DFT results

We ran GGA-PBE on hexagonal close-packed lanthanum metal and found that its DOS near EF (about ±0.2 eV) is 1.938 states/eV per atom.
We ran rev-vdW-DF2 on In2B3As5 (Fmm2, No. 42) (at 0.5 GPa) (remark: doubtful) and found that its DOS near EF (about ±0.2 eV) is 0.112 states/eV per atom.
We ran rev-vdW-DF2 on WTaSe2Te2 (P-6m2, No. 187) and found that its DOS near EF (about ±0.2 eV) is 0.704 states/eV per atom.
We ran BLYP on scandium monogermanide (Cmcm, No. 63) (-1% biaxial strain in the (100) plane) and found that its DOS near EF (about ±0.2 eV) is 0.516 states/eV per atom and its mean Fermi speed is 4.180 10⁵ m/s.
We ran GGA-PBEsol on PtPdIn2 (C2/m, No. 12) (on the lattice of PtPdCd2) and found that its DOS near EF (about ±0.2 eV) is 0.306 states/eV per atom and its mean Fermi speed is 9.140 10⁵ m/s.
We ran r²SCAN+rVV10 on Al4Se3Te3 (P2/m) and found that its DOS near EF (about ±0.2 eV) is 0.107 states/eV per atom.
When LiMg2Ge (Fm-3m) is calculated with LDA, the DOS near EF (about ±0.2 eV) is 0.472 states/eV per atom and the mean Fermi speed is 7.814 10⁵ m/s.
When NbMoCo6 (P-6m2, No. 187) is calculated with GGA-PBEsol, the DOS near EF (about ±0.2 eV) is 1.052 states/eV per atom and the highest spin moment of any atom is 0.000 μB.
When MgPd6Au (P4/mmm, No. 123) is calculated with GGA-PBE, the DOS near EF (about ±0.2 eV) is 1.024 states/eV per atom.
We ran LDA on ordered Sn0.25Ge0.75 (P3m1, No. 156) (+1.5% biaxial strain in the (11-20) plane, other dimensions held) and found that its DOS near EF (about ±0.2 eV) is 0.098 states/eV per atom, its elastic strain energy is 4.887 meV atom⁻¹ and its average of the two in-plane principal stresses (tension taken as positive) is 2.180 GPa.
We ran GGA-PBE on 2H-niobium(IV) sulfide (P63/mmc, No. 194) (at 8 GPa) and found that its DOS near EF (about ±0.2 eV) is 0.830 states/eV per atom.
When AsTe (Fm-3m, No. 225) is calculated with LDA (remark: doubtful), the DOS near EF (about ±0.2 eV) is 0.529 states/eV per atom and the mean Fermi speed is 14.88 10⁵ m/s.